Calculated properties

According to rev-vdW-DF2//r²SCAN+rVV10, the reaction O-H* + HfCl4 → O-HfCl3* + HCl at a full inhibitor layer of butyltrihydroxysilane (bound by Si(nBu)(OH)3 + OH* → SiC4H11O3* + H2O; 4.2 per nm²) on amorphous HfO2 with 6.7 OH per nm² (1.19 nm² cell) (remark: not checked against measurements; one patch of a glass that a learned potential made; other bonds change too; the reference layer relaxed to a lower form) has an energy of the separated products relative to the separated reactants of 0.45 eV. At the r²SCAN+rVV10 level, the reaction C2H5O* → C2H5* + O* at a full inhibitor layer of ethanol (bound by EtOH → C2H5O* + ½ H2; 6.7 per nm²) on TiN(100) (clean surface) (supercell area of 1.78 nm²) (remark: this method missed its lab check on layers' densities and losses; the products may lie far above their lowest places) shows a reaction energy ΔE, products in the adsorbed state of 0.72 eV.